Relaxed structures from a DFT study of interstitial H in amorphous In-Ge oxide (In:Ge = 5:1)

They can include metastable forms and reference structures, such as a clean host or a free molecule. Learned potentials proposed many of the starting structures, and made any amorphous part.

A periodic cell (Ge10In50O95), relaxed in r2SCAN:
155
Lattice="12.6658 0 0 0 12.6658 0 0 0 12.6658" pbc="T T T"
Ge 8.289 4.968 0.101
O 3.497 5.268 0.086
O 9.123 6.506 0.124
O 0.038 0.748 0.183
O 7.065 9.392 0.219
Ge 8.747 9.849 0.187
O 9.986 1.355 0.431
O 8.756 11.599 0.384
O 4.775 7.965 0.485
In 10.825 12.084 0.498
O 2.908 0.054 0.653
O 6.596 5.255 0.694
In 0.284 8.703 0.833
O 11.582 6.998 1.038
O 2.456 9.431 1.139
In 11.622 2.316 1.185
O 8.709 3.705 1.239
O 6.384 12.458 1.198
O 4.679 2.198 1.33
O 12.271 10.819 1.409
In 6.663 2.717 1.509
O 2.05 3.333 1.463
O 9.761 9.281 1.479
Ge 2.933 4.876 1.694
In 1.096 12.345 1.781
In 6.083 8.902 1.966
In 4.524 0.246 2.082
In 9.609 7.266 2.062
In 12.224 5.535 2.346
O 1.676 5.982 2.27
O 4.623 10.421 2.641
In 8.018 12.132 2.551
O 12.227 3.554 2.672
Ge 2.985 9.793 2.743
O 7.576 7.449 2.823
O 12.478 0.982 2.941
O 7.785 1.532 2.894
O 4.167 4.726 2.928
In 6.165 5.764 2.877
O 10.082 11.884 2.888
O 4.852 7.485 3.024
O 0.258 8.612 2.956
O 10.203 5.52 3.073
O 2.713 1.006 3.227
In 11.289 10.007 3.203
O 1.948 11.097 3.229
O 6.873 3.88 3.333
In 1.279 2.524 3.366
In 9.017 3.756 3.377
O 7.208 10.23 3.423
O 5.45 0.097 4.029
In 1.422 7.232 4.011
O 10.194 8.228 3.971
O 2.876 8.768 4.182
In 10.899 0.492 4.455
O 9.971 2.41 4.646
O 12.605 5.929 4.553
In 8.292 8.831 4.562
Ge 4.421 7.427 4.74
In 5.45 10.751 4.747
O 12.082 11.195 4.731
In 6.828 1.597 4.769
O 1.938 3.58 5.039
O 5.615 5.97 5.019
In 3.496 0.674 5.134
In 3.96 4.355 5.088
In 10.585 6.253 5.146
O 8.305 12.627 5.128
O 8.747 5.027 5.19
O 3.031 6.403 5.18
In 1.57 10.908 5.29
O 4.754 2.333 5.358
O 5.27 8.703 5.563
O 3.661 11.286 5.632
O 1.625 0.232 6.075
O 9.53 10.191 6.071
O 8.007 7.75 6.282
In 0.59 4.318 6.445
In 7.196 5.75 6.434
O 6.816 10.583 6.36
Ge 8.331 11.471 6.431
O 7.331 2.581 6.539
In 9.35 3.377 6.509
O 11.162 4.484 6.514
O 11.257 0.334 6.564
O 0.597 9.626 6.603
In 11.505 10.931 6.798
O 10.963 7.321 6.934
O 4.606 4.429 7.107
In 6.365 8.728 7.418
In 5.211 2.436 7.488
In 1.064 7.857 7.622
O 6.071 0.408 7.686
O 0.501 5.914 7.785
O 3.198 7.771 7.798
O 8.582 5.062 7.909
In 9.622 8.454 7.933
O 0.708 2.793 7.958
O 8.789 12.094 7.997
In 2.06 0.164 8.088
O 6.178 6.684 8.109
O 3.371 1.751 8.211
O 9.711 2.248 8.212
In 11.678 1.594 8.275
In 11.029 5.64 8.342
In 4.213 6.02 8.416
In 7.888 1.305 8.468
O 7.975 9.261 8.703
O 10.876 10.121 8.681
O 0.209 12.554 9.022
O 5.35 9.604 9.069
O 3.233 11.41 9.073
In 5.394 11.77 9.114
O 6.381 2.6 9.254
O 2.751 5.039 9.408
O 1.179 8.904 9.409
In 3.283 9.19 9.373
In 2.278 3.007 9.494
O 11.124 4.027 9.648
O 9.854 6.925 9.62
In 7.769 5.765 9.666
In 9.317 11.305 9.922
In 12.413 10.159 10.226
O 7.192 11.257 10.414
O 8.569 0.826 10.494
O 11.742 1.734 10.478
O 5.823 4.852 10.463
In 6.973 9.157 10.576
O 1.885 1.199 10.829
Ge 5.725 3.114 10.783
O 3.74 7.338 10.776
Ge 0.179 0.38 10.947
O 4.981 0.037 10.971
O 4.006 2.87 10.973
Ge 12.187 4.257 11.006
O 12.451 6.021 10.95
O 6.949 7.169 10.953
O 11.109 11.79 11.039
In 2.011 5.937 11.129
In 9.778 2.415 11.204
O 1.214 3.832 11.235
O 8.552 4.313 11.155
O 9.169 9.452 11.206
O 1.003 11.448 11.337
In 3.056 11.946 11.281
O 3.553 9.899 11.383
In 10.762 7.21 11.538
O 11.822 8.939 11.771
In 6.923 0.128 11.87
In 5.298 6.287 11.933
O 6.712 2.353 12.043
O 11.205 3.805 12.39
O 1.737 7.596 12.373
Ge 3.282 8.47 12.364
In 3.018 2.167 12.643
